polar orthorhombic (Pca21) HfO2 with Mg on 3.12% of the cation sites and Mo on 3.12% of the cation sites (stress-free, one quasi-random Hf30MgMoO64 cell, single domain, axis 1 the long one and 3 along the polarization as counted from fluorite) was studied in HSE06 (remark: not checked against measurements), where its elastic constant C44 equals 93 GPa, its elastic constant C55 equals 80 GPa and its elastic constant C66 equals 123 GPa.
Within rev-vdW-DF2, the Hf(NH2)F3 + H → Hf(NH2)F2 + HF reaction with all species adsorbed on Hf/N-terminated HfN(100) (remark: a lower path, on which other bonds change too, may exist; freeing the products takes more than this barrier; a much lower path may exist; the saddle is mainly another motion than the bond's breaking; a reactant or product has no intact minimum) is found to have a stretched Hf-F bond length in the TS geometry (bond breaking) of 3.06 angstrom, a r(F···H) of the newly forming bond in the transition structure of 0.96 angstrom, a rigid-slab imaginary frequency at the first-order saddle point, given as a positive number of 212 1/cm, a net charge on the adsorbate at the saddle point (Bader partitioning) of -0.49 e and a ZPE(TS) − ZPE(reactant state) of 0.07 eV.
Er on Pb's site in tetragonal PbTiO3 (P4mm) was studied in r2SCAN, where its nearest-neighbor Er-O distance (charge state 0) equals 2.30 angstrom and its Er off-site displacement, q = 0 equals 0.23 angstrom.
Within optB86b-vdW on r²SCAN geometries, vacancy-assisted iridium migration in Ni2Al3 (#164) (substitutional on the Ni site, paired with V_Ni) (remark: not checked against measurements) is found to have an Eb(solute–vacancy), with Eb > 0 for attraction of 0.08 eV.